## Rh2O3 (Pbcn), (010) surface, 10.3 Å film
DFT-HSE06 results
theoretical direct band gap: 1.001 eV
lab value: bulk Rh2O3 (III, Pbca): band gap 1.2 eV

## SnHf2S6 (P-31m), sheet, 1 monolayer
HSE06+D3 results
theoretical direct band gap: 2.189 eV
harmonic average of the effective mass of holes over crystal directions: 0.328 m_0

## SrRbSb (P4/nmm), (1 0 0) face, 5.6 Å thick film
DFT-HSE06 results
theoretical direct band gap: 1.252 eV

## SrCa8Bi6 (R-3), (10-11) surface, 14.8 Å film
HISS+SOC results
theoretical direct band gap: 0.786 eV

## BiSO3F (P21/m), (010) surface, 14.2 Å film
DFT-HSE06 results
theoretical direct band gap: 4.287 eV

## NbOBr2 (C2), sheet, N = 2 layers
HISS results
theoretical direct band gap: 2.549 eV

## NiY6Br10 (P-1), (0 0 1) face, 8.3 Å thick film
DFT-HSE06 results
theoretical direct band gap: 1.372 eV

## GeSi3 (Pmmn), (0 0 1) face, d_slab = 10.9 Å, hydrogen termination
HSE12 results
theoretical direct band gap: 2.064 eV